First-principles data

| crystal | symmetry | system | functional | result |
|---|---|---|---|---|
| tetragonal AgIn5 | I4/mcm | Sn_In (9-fold site), substitution level 1/20 | DFT (LDA) | D(E) averaged from about 0.4 eV below to about 0.4 eV above EF 0.430 states/eV per atom |
| monoclinic Ti5In2 | C2/m | - | DFT-PBEsol | D(E) averaged from about 0.4 eV below to about 0.4 eV above EF 1.151 states/eV per atom |
| ZrV2Ga4 | I4/mmm | Hf substituting for Zr, 1 in 4 | DFT-r2SCAN | D(E) averaged from about 0.4 eV below to about 0.4 eV above EF 0.437 states/eV per atom |
| Ti2CrN3 | C2/m | Bi substituting for Ti (site 2 of 3), 25% Bi | DFT-r2SCAN | D(E) averaged from about 0.4 eV below to about 0.4 eV above EF 0.252 states/eV per atom; spin polarisation near the Fermi level 43.63 %; total magnetization of the cell 5.721 Bohr magnetons; highest spin magnetic moment among all atomic sites 2.508 Bohr magnetons |
| MgSc3N | P1 | neutral Sc vacancy (site 2 of 6), 30-atom cell | HISS | D(E) averaged from about 0.4 eV below to about 0.4 eV above EF 0.599 states/eV per atom |
| monoclinic BaSrSnGe | C2 | - | DFT-HSE06 | D(E) averaged from about 0.4 eV below to about 0.4 eV above EF 0.303 states/eV per atom |
| Pd2SnTe3Se3 | Cm | neutral Se vacancy (next to 2 Pd and 1 Sn), 27-atom cell | SOGGA | D(E) averaged from about 0.4 eV below to about 0.4 eV above EF 0.472 states/eV per atom |
| Sn6Te4S5 | P1 | - | rev-vdW-DF2 | D(E) averaged from about 0.4 eV below to about 0.4 eV above EF 0.435 states/eV per atom; ΔH_mix relative to Sn2Te3 (R-3m) and Sn2S3 (R-3m) 25.76 meV/atom |
| HfCoSi | P4/nmm | - | r²SCAN+rVV10 | D(E) averaged from about 0.4 eV below to about 0.4 eV above EF 0.564 states/eV per atom |
| Sc2Hf2N3 | P-1 | neutral Sc-on-Hf antisite, 28-atom cell | BLYP | D(E) averaged from about 0.4 eV below to about 0.4 eV above EF 0.333 states/eV per atom |
| tetragonal TiAgZn6 | P4/mmm | Au_Zn (next to 2 Ag, 2 Ti and 8 Zn), substitution level 1/24 | DFT-PBEsol | D(E) averaged from about 0.4 eV below to about 0.4 eV above EF 0.370 states/eV per atom |
| monoclinic Rh2Ni5Al7 | P2/m | neutral Rh_Al (site 4 of 4), simulation box of 28 atoms | DFT (LDA) | D(E) averaged from about 0.4 eV below to about 0.4 eV above EF 0.515 states/eV per atom |
| orthorhombic RuNi5Al6 | Cmmm | - | DFT-PBEsol | D(E) averaged from about 0.4 eV below to about 0.4 eV above EF 0.466 states/eV per atom |
| cubic VIr3 | Pm-3m | Mg_V, dopant: Mg, 25% | AM05 | D(E) averaged from about 0.4 eV below to about 0.4 eV above EF 0.704 states/eV per atom |
| tetragonal Ir4Ni5 | I4/mmm | - | DFT-PBEsol | D(E) averaged from about 0.4 eV below to about 0.4 eV above EF 1.456 states/eV per atom |
| orthorhombic Ti4Nb3Pd | Pmmm | - | HSEsol | D(E) averaged from about 0.4 eV below to about 0.4 eV above EF 1.151 states/eV per atom |
| rhombohedral Ti2GaC | R-3m | neutral Ga_C, simulation box of 28 atoms | DFT-r2SCAN | D(E) averaged from about 0.4 eV below to about 0.4 eV above EF 0.415 states/eV per atom |
| tetragonal Ti5Pd | P4/mmm | neutral Ti_Pd, simulation box of 24 atoms | r²SCAN+SOC | D(E) averaged from about 0.4 eV below to about 0.4 eV above EF 1.409 states/eV per atom |
| tetragonal Y2IrNi | P4/mmm | - | DFT (LDA) | D(E) averaged from about 0.4 eV below to about 0.4 eV above EF 0.552 states/eV per atom |
| hexagonal Sc2AlN | P6_3/mmc | - | DFT-PBEsol | D(E) averaged from about 0.4 eV below to about 0.4 eV above EF 0.587 states/eV per atom; G_Hill 78.80 GPa; VRH-averaged elastic modulus E 191.5 GPa; single-crystal elastic constant C11 220.3 GPa; single-crystal elastic constant C12 64.26 GPa; single-crystal elastic constant C13 52.29 GPa |
| orthorhombic CaCuSi2 | Cmcm | - | SOGGA | D(E) averaged from about 0.4 eV below to about 0.4 eV above EF 0.303 states/eV per atom |
| cubic Cu3AsSe4 | P-43m | - | DFT-PBEsol | D(E) averaged from about 0.4 eV below to about 0.4 eV above EF 0.445 states/eV per atom |
| Ti3N | R-3c | - | DFT-PBEsol | D(E) averaged from about 0.4 eV below to about 0.4 eV above EF 0.800 states/eV per atom |
| orthorhombic Ti4NiAgAl6 | Imm2 | neutral V_Al (site 3 of 6), simulation box of 24 atoms | DFT-PBEsol | D(E) averaged from about 0.4 eV below to about 0.4 eV above EF 0.805 states/eV per atom |
| Sc6P2Te3S | P-1 | As substituting for P, 1 in 6 | DFT (LDA) | D(E) averaged from about 0.4 eV below to about 0.4 eV above EF 0.474 states/eV per atom |
| monoclinic WMo3S2Te6 | Pm | Nb_Mo (site 3 of 3), substitution level 1/6 | rVV10 | D(E) averaged from about 0.4 eV below to about 0.4 eV above EF 0.358 states/eV per atom |
| hexagonal Mg3CdB8 | P6/mmm | - | WC | D(E) averaged from about 0.4 eV below to about 0.4 eV above EF 0.215 states/eV per atom |
| MoVSe4 | Pmma | neutral Se vacancy (next to 1 Mo and 2 V), 24-atom cell | rVV10 | D(E) averaged from about 0.4 eV below to about 0.4 eV above EF 0.569 states/eV per atom; spin polarisation near the Fermi level -6.05 %; highest spin magnetic moment among all atomic sites 0.464 Bohr magnetons |
| LiCo6Ge6 | P-31m | Al substituting for Ge (site 3 of 3), 1 in 18 | DFT-PBEsol | D(E) averaged from about 0.4 eV below to about 0.4 eV above EF 0.810 states/eV per atom |
| rhombohedral tantalum disulphide | R-3m | - | LDA (VWN) | D(E) averaged from about 0.4 eV below to about 0.4 eV above EF 0.473 states/eV per atom |
| trigonal TaTi2C2Si | P-3m1 | neutral B_i, simulation box of 48 atoms | MS0 | D(E) averaged from about 0.4 eV below to about 0.4 eV above EF 0.292 states/eV per atom |
| hexagonal Pt2TeSe | P-6m2 | - | DFT-r2SCAN | D(E) averaged from about 0.4 eV below to about 0.4 eV above EF 0.540 states/eV per atom; ΔH_mix relative to PtTe (P63/mmc) and PtSe (P63/mmc) -2.272 meV/atom |